diamond cubic Si, Al_Si-C_i complex, charge 0, spin 1/2, about C2v symmetry, nucleus: Si with 4 Si at 2.33 to 2.36 Å, 3.24 Å from the atom with the most spin, mean of 4 alike by DD-PBE0 on HSE06 geometries (remark: the isotropic part lacks core polarization) -> isotropic ²⁹Si hyperfine parameter A_iso -31.9 MHz, ²⁹Si dipolar hyperfine coupling T (A∥ = a_iso + 2T) -4.39 MHz
beta-Si3N4, point defect Ge_N, charge -2, spin 1/2, on the N site with 3 Si at a mean 1.74 Å, about Cs symmetry, nucleus: Si with 3 N at 1.77 to 1.83 Å and 1 Ge at 2.19 Å, with the most spin by PBEsol on HSE06 geometries (remark: this charge is never the stable one; the isotropic part lacks core polarization) -> isotropic ²⁹Si hyperfine parameter A_iso -355 MHz, ²⁹Si dipolar hyperfine coupling T (A∥ = a_iso + 2T) -25.9 MHz
4H-SiC, V_Si-O_i complex, 4H polytype, charge -1, spin 1/2, on the hexagonal site of Si, about Cs symmetry, nucleus: Si with 4 C at 1.84 to 1.90 Å, 1.84 Å from the atom with the most spin by DD-PBE0 on HSE06 geometries (remark: the isotropic part lacks core polarization) -> isotropic ²⁹Si hyperfine parameter A_iso 26.2 MHz, ²⁹Si dipolar hyperfine coupling T (A∥ = a_iso + 2T) 0.42 MHz
alpha-quartz SiO2 (P3221, #154), Ga_Si-N_O complex, charge +1, spin 1/2, about C1 symmetry, nucleus: Si with 4 O at 1.58 to 1.73 Å, 2.83 Å from the atom with the most spin by HSE06 (remark: the isotropic part lacks core polarization) -> isotropic ²⁹Si hyperfine parameter A_iso 8.19 MHz, ²⁹Si dipolar hyperfine coupling T (A∥ = a_iso + 2T) -0.52 MHz